Formula & Space group & Case & Functional & ε_⊥ (normal to the (110) plane) [%] \\
\hline
TiCrN2 & P4/mmm & +2.4% biaxial strain in the (110) plane & DFT (PBEsol) & -0.979 \\